Calculated properties

At the HSE level, PbI2 (P3m1, #156) shows a calculated monolayer band gap of 3.30 eV. According to HSE, GeP (R3m, #160) has a calculated monolayer band gap of 2.19 eV. According to HSE, Yb(OH)2Cl (Pnma) has a calculated monolayer band gap of 4.04 eV. According to r²SCAN+rVV10, NiGeTe4 (P2/m) has a calculated monolayer band gap of 0.00 eV. At the r²SCAN+rVV10 level, V2MoTe6 (C2/m, #12) shows a calculated monolayer band gap of 0.00 eV. At the HSE level, BiBr3 (C2/m, #12) shows a calculated monolayer band gap of 3.78 eV. According to HSE, C7H4O3Pb (P21/c) has a calculated monolayer band gap of 3.85 eV. According to HSE, ScHBrCl (P63mc, #186) has a calculated monolayer band gap of 4.29 eV.